First-principles data

F on O's site next to La on Hf's site in HfSiO4 (space group I41/amd) (charge -1, spin 1/2, about Cs symmetry, nucleus: Si with 4 O at 1.64 to 1.68 Å, 2.87 Å from the atom with the most spin) was studied in r2SCAN on HSE06 geometries (remark: this charge is never the stable one; the isotropic part lacks core polarization), where its ²⁹Si isotropic hyperfine coupling constant equals -35.1 MHz and its anisotropic HF interaction constant b for ²⁹Si (defined by A∥ = a + 2b) equals -8.88 MHz. Within r2SCAN on HSE06 geometries, the gallium–magnesium complex (Ga$_\text{Si}$–Mg$_\text{Si}$) in alpha-quartz SiO$_{2}$ (charge 0, spin 1/2, about C1 symmetry, nucleus: Si with 4 O at 1.60 to 1.62 Å, 3.58 Å from the atom with the most spin) (remark: the isotropic part lacks core polarization) is found to have a ²⁹Si isotropic hyperfine coupling constant of 0.41 MHz and an anisotropic HF interaction constant b for ²⁹Si (defined by A∥ = a + 2b) of -0.29 MHz. Bi on Si's site next to Zn on Si's site in diamond cubic Si (space group Fd-3m) (charge 0, spin 1/2, about Cs symmetry, nucleus: Si with 4 Si at 2.35 to 2.36 Å, 6.05 Å from the atom with the most spin, mean of 2 alike) was studied in r2SCAN on HSE06 geometries (remark: probably depends on the cell's size; the isotropic part lacks core polarization), where its ²⁹Si isotropic hyperfine coupling constant equals -8.40 MHz and its anisotropic HF interaction constant b for ²⁹Si (defined by A∥ = a + 2b) equals -3.67 MHz. Al on Si's site next to P on Si's site in ZrSiO4 (space group I41/amd) (charge +1, spin 1/2, about Cs symmetry, nucleus: Si with 4 O at 1.62 to 1.63 Å, 3.54 Å from the atom with the most spin, mean of 2 alike) was studied in PBEsol on HSE06 geometries (remark: the isotropic part lacks core polarization), where its ²⁹Si isotropic hyperfine coupling constant equals 2.04 MHz and its anisotropic HF interaction constant b for ²⁹Si (defined by A∥ = a + 2b) equals -0.17 MHz. The beryllium–titanium complex (Be$_\text{Si}$–Ti$_\text{Si}$) in 4H-SiC (4H polytype, charge -1, spin 1/2, on the hexagonal site of Si and the quasi-cubic site of Si, about C1 symmetry, nucleus: Si with 4 C at 1.86 to 1.90 Å, 1.86 Å from the atom with the most spin, the highest in isotropic coupling's size of 3 such) was studied in DD-PBE0 on HSE06 geometries (remark: the isotropic part lacks core polarization), where its ²⁹Si isotropic hyperfine coupling constant equals 24.3 MHz and its anisotropic HF interaction constant b for ²⁹Si (defined by A∥ = a + 2b) equals -0.88 MHz. The silicon–titanium complex (Si$_\text{N}$–Ti$_\text{Si}$) in β-Si$_{3}$N$_{4}$ (charge +2, spin 3/2, on the N site with 3 Si at a mean 1.74 Å, about Cs symmetry, nucleus: Si with 3 N at 1.73 to 1.76 Å, 2.56 Å from the atom with the most spin, mean of 2 alike) was studied in PBEsol on HSE06 geometries (remark: the ground state is unsure; the isotropic part lacks core polarization), where its ²⁹Si isotropic hyperfine coupling constant equals -53.3 MHz and its anisotropic HF interaction constant b for ²⁹Si (defined by A∥ = a + 2b) equals -5.10 MHz. Within PBEsol on HSE06 geometries, the tin–vacancy complex (Sn$_\text{Ge}$–Va$_\text{Si}$) in zinc-blende SiGe (an ordered alloy, charge +1, spin 1/2, about Cs symmetry, nucleus: Si with 3 Ge at 2.39 to 2.44 Å and 1 Sn at 2.71 Å, 4.37 Å from the atom with the most spin, mean of 2 alike) (remark: sensitive to the k-mesh; rough, as it's sensitive to the k-mesh; the isotropic part lacks core polarization) is found to have a ²⁹Si isotropic hyperfine coupling constant of -6.15 MHz and an anisotropic HF interaction constant b for ²⁹Si (defined by A∥ = a + 2b) of -1.69 MHz. The silicon–yttrium complex (Si$_\text{La}$–Y$_\text{La}$) in hexagonal La$_{2}$O$_{3}$ (space group P-3m1) (charge 0, spin 1/2, about Cs symmetry, nucleus: Si with 4 O at 1.64 to 1.68 Å, 1 Y at 3.19 Å and 2 La at 3.24 Å, part of the defect, 3.19 Å from the atom with the most spin) was studied in r2SCAN on HSE06 geometries (remark: this charge is never the stable one; the isotropic part lacks core polarization), where its ²⁹Si isotropic hyperfine coupling constant equals -15.8 MHz and its anisotropic HF interaction constant b for ²⁹Si (defined by A∥ = a + 2b) equals -0.38 MHz.